First-principles data

AlN, defect pair of interstitial nitrogen and scandium on the aluminum site, defect charge -3, Cs point symmetry by PBEsol at r2SCAN's lattice -> mean bond length d_N–Al from the defect N to its 3 nearest Al atoms (72-atom host supercell, 1×1×1 k-mesh) 1.952 Å